Al5InSb6 [P3m1], Pb_In, 1 out of 4 by PBEsol+D3(BJ) (remark: doubtful: it includes the strain energy of another functional's geometry) → substitution energy 1.15 eV